With r2SCAN+rVV10, we obtain for the V_In^0 defect (site 2 of 3) in ordered Sc0.5In0.5N in P4mm (48-atom supercell, elemental reference states) (remark: doubtful: it includes the strain energy of another functional's geometry) an E_f of 5.2 eV.
Calculations on the Ni_V^0 defect in GaNiV in I4mm (27-atom host supercell) with r2SCAN yield a mean outward relaxation of the nearest neighbours around the defect of -0.011 angstrom and a maximum host-atom displacement Δr_max of 0.053 angstrom.
Calculations on InZn3Au4 in P4/mmm with PBEsol yield a near-Fermi-level density of states (DOS, window half-width ≈ 0.4 eV) of 0.242 states/eV per atom.
Calculations on the As_Ge defect in AuBaGe in P213 (1 of 8 replaced) with r2SCAN+SOC yield a near-Fermi-level density of states (DOS, window half-width ≈ 0.4 eV) of 0.444 states/eV per atom.
With HSE06, we obtain for Zn2Sn2PBiSb2 in C2 (remark: doubtful) a computed band gap Eg of 0.3 eV.
Calculations on the L12 Pd3V (111) surface (4.4 Å thick layer) with r2SCAN+rVV10 yield a near-Fermi-level density of states (DOS, window half-width ≈ 0.2 eV) of 0.797 states/eV per atom, an electron spin polarization in an energy window around EF of 61.29 % and a largest local spin magnetic moment μ_spin of 2.026 Bohr magnetons.
With r2SCAN, we obtain for the Au_Pt defect (site 1 of 3) in Pt4Yb3 in R-3 (1 of 16 replaced) (remark: doubtful) a lattice parameter a of 13.12 angstrom, a length of lattice vector c of 5.638 angstrom, an average nearest-neighbor distance at the 8-coordinate dopant site of 2.881 angstrom and a ΔV/V (per-atom volumes) of 0.678 %.
With SevenNet-0 (machine-learned potential), we obtain for a (11-20)-oriented surface of IrB (iridium monoboride) in P-6m2 (7.5 Å thick layer) a surface energy σ of 1.5 J/m2.
Measurements on NaLaTiO4 (P4/nmm) find a = 3.76, c = 12.95 Å (tetragonal, X-ray diffraction). With HSE06, we obtain for NaLaTiO4 in P4/nmm a lattice parameter a of 3.749 angstrom, a length of lattice vector c of 13.10 angstrom, a density ρ of 4.937 g/cm3, an average nearest-neighbor distance ⟨dNN⟩ of 2.050 angstrom and a minimum distance between any two atoms of 1.728 angstrom.
With PET-MAD-S 1.6 (machine-learned potential), we obtain for InLi3Ru8Nb4 in Pm-3m an average volume per atom of 15 Å³/atom.
With SevenNet-0+D3(BJ) (machine-learned potential), we obtain for the Sn_Bi defect (site 2 of 2) in Bi2CsBr7 in P-1 (1 of 8 replaced) a substitutional energy of 0.1 eV.
With r2SCAN+D3(BJ), we obtain for Ga2S2Te in R-3m a near-Fermi-level density of states (DOS, window half-width ≈ 0.2 eV) of 0.216 states/eV per atom.
With r2SCAN, we obtain for the V_Cu^0 defect in Cu4Au in C2/m (30-atom host supercell) a near-Fermi-level density of states (DOS, window half-width ≈ 0.4 eV) of 0.282 states/eV per atom.
With r2SCAN, we obtain for the PdPtSc2 (110) surface in Fm-3m (9.2 Å thick layer) (remark: doubtful) a near-Fermi-level density of states (DOS, window half-width ≈ 0.2 eV) of 0.563 states/eV per atom.
Experimentally, bulk Al2O3 (α, R-3c) has a band gap of 8.8 eV (300 K). Calculations on the (110) surface of Al2O3 in C2/c (9.3 Å film) with HSE06 yield a computed lowest direct band-gap energy E_dir of 5.524 eV.
Calculations on Mn3Cr5Co4Ge4 in P-43m with MS-PBEl (remark: doubtful) yield a magnetic moment of 0.4 μB per atom.
Calculations on the V_Ru^0 defect in RuCaB in P4/nmm (24-atom host supercell) with MVS yield a near-Fermi-level density of states (DOS, window half-width ≈ 0.4 eV) of 0.500 states/eV per atom.
With PBEsol, we obtain for the OsMgO4 (010) surface in Cmmm (16.2 Å thick layer) a surface energy σ of 0.7 J/m2.
Calculations on Au substituting for Al in A15 Nb3Al in Pm-3n (1 in 8) with HSE06 yield a substitutional energy of 0.1 eV.
With r2SCAN+rVV10, we obtain for the (101) surface of CaLaCo4Ge4 in P4/mmm (7.4 Å film) a WF of 4.4 eV.
With PBEsol, we obtain for MoZr4C4 in I4/m a near-Fermi-level density of states (DOS, window half-width ≈ 0.4 eV) of 0.435 states/eV per atom.
Calculations on the hexagonal SnTi3 (10-10) surface (10.1 Å thick layer) with HSE06 yield a WF of 4.4 eV.
Calculations on Cu substituting for Zn in TiAu3Zn2 in P4/mmm (1 in 8) with r2SCAN+D3(BJ)-ATM yield a substitutional energy of 0.3 eV.
With HSE06, we obtain for Ti2TaW3N6 in Pmm2 a near-Fermi-level density of states (DOS, window half-width ≈ 0.4 eV) of 0.156 states/eV per atom.